{"compound": "rock-salt thorium monoarsenide", "method": "PBEsol", "line resistivity at 8 nm linewidth and 300 K (square cross-section) [μΩ·cm]": 23.4}